First-principles data

Formula, Space group, System, Method, Result
monoclinic CrInTe4, P2/m, -4.5% strain applied along the [010] axis, DFT (r2SCAN), net magnetization 0.00 μB per atom
rhombohedral In4Al3Sb7, R3m, biaxially strained by -1.5% in the (0001) plane, DFT (r2SCAN), cell volume per atom 32.0 A^3/atom